Calculations on the (100) surface of Y6Co2In (Immm) with DFT-r2SCAN yield a surface energy γ of 1.1 J/m².